Q: What does r²SCAN+rVV10 give for a lone H atom on free-standing monolayer h-BN with a hexagonal hole made by removing the six atoms of one ring (atom at the site where it lands)?
A: The distance from the sheet's mid-plane is 0.00 Å, the Bader charge of H is 0.47 e, the magnetic moment in the PAW sphere of H is 0.00 μB, the shortest distance from the guest H to the sheet's N is 1.02 Å, the largest displacement of an atom of the sheet is 0.29 Å and the net spin moment is 1 μB.

Task: estimate the r²SCAN+rVV10 result for the band of the antisymmetric Mo-O stretch of O bonded to Mo and Si (mixed with the Si-O stretch of O bonded to Mo and Si; one mode per cell) at the reacting site after the step O-H* + O-MoO2Cl* → (O)2MoO2* + HCl (earlier: MoO2Cl2 binds at O-H and loses Cl as HCl) on Si(100)-(2×1), with one OH and one H on each dimer, and every OH on the same side of the row (1.2 nm² cell) (remark: not checked against measurements; the product may have lower forms).
Answer: infrared intensity (per cell, field normal to the surface) 0.2 km/mol

Q: What does LAK on r²SCAN geometries give for an O atom (bonded to 2 In and 1 Zn; 3.99 Å from the defect) at an O vacancy holding one H (charge -1; as H on metal; the missing O was bonded to 4 In; nearest metals In at 1.7 Å, In at 1.9 Å, In at 2.6 Å, In at 2.6 Å and In at 4.0 Å) in amorphous indium gallium zinc oxide with an atomic ratio of In:Ga:Zn = 10:1:1 (remark: such values missed their lab check; a learned potential made the glass; it may ionize in a larger cell; metals trap two of the electrons, and in HSE06 such forms are almost never as stable as charge +1)?
A: The quadrupole coupling C_Q of ¹⁷O is 2.67 MHz.

Task: estimate the B2GP-PLYP-D3(BJ)//ωB97X-D3(BJ) result for the gas-phase dissociative electron attachment e⁻ + MgCp(OSiMe3) → Mg(OSiMe3)⁻ + Cp (remark: not checked against measurements).
Answer: thermochemical threshold energy at 0 K 2.24 eV

Q: What does LAK on r²SCAN geometries give for an O atom (bonded to 2 In and 2 Zn at 1.94 to 2.14 Å) in amorphous oxide of In and Zn in the atomic ratio 1:2 (sample 3, generated by quenching, no defect introduced) (remark: such values missed their lab check; a learned potential made the glass)?
A: The quadrupole coupling C_Q of ¹⁷O is 2.10 MHz.

Task: estimate the r²SCAN+rVV10 result for a single cobalt atom on the (111) face of aluminum (remark: this method missed its lab check on metal adatoms; functionals disagree on its spin; one such structure, met by chance).
Answer: adsorption energy from the free atom, once it has entered or rearranged the surface -4.755 eV

Task: estimate the r²SCAN with HSE06 band edges result for the H$_{P}$ defect in ordered In$_{0.25}$Al$_{0.75}$P (space group P$\bar{4}$3m, no. 215) (ordered alloy, at the chemical-potential limit that minimizes the defect formation energy, μ_H = -0.71 eV and μ_P = -0.76 eV referenced to the elements) (remark: not checked against measurements).
Answer: formation energy with Fermi level at valence band top (charge +2) 1.37 eV, formation energy with Fermi level at valence band top (charge +1) 2.59 eV, formation energy with Fermi level at valence band top (charge 0) 3.32 eV, formation energy with Fermi level at valence band top (charge -1) 5.43 eV, formation energy with Fermi level at valence band top (charge -2) 7.79 eV and formation energy with Fermi level in mid gap 3.32 eV

Task: estimate the RPBE at r²SCAN's lattice result for the (Mn$_{Ga}$–B$_{Ga}$) defect complex in wurtzite gallium mononitride (charge +2, Cs symmetry, local vibrational mode: the 3rd highest of 8 found about its light atoms, mostly of atoms other than the defect's B).
Answer: harmonic wavenumber 793 cm-1